Calculated properties

Ta2Pd5RuSi4 in I4/mmm | r2SCAN (remark: doubtful: the cell and its end members may not have kept one structure) | energy of mixing from TaRu3Si2 and TaPd3Si2 in the P4/mmm structure: 23.71 meV/atom